* clean C54-TiSi2(001) slab, surface Ti atom (bonded to 8 Si, and to Cl of the adsorbate; 0.1 Å above the adsorbate-free surface's top heavy atom; one of 3 alike) beside reacted WCl6 (split into Cl3W (on Si and Ti) and 3 × Cl (on Ti)), surface coverage 0.64 nm⁻²: r2SCAN+rVV10 (remark: the thin slab distorts; the surface is metastable, as it has a lower form; other products may be lower) d_min(Ti–Si) 2.59 Å, distance from Ti to its farthest bonded Si neighbor 2.86 Å, distance from surface Ti to the bonded Cl atom of the adsorbate 2.25 Å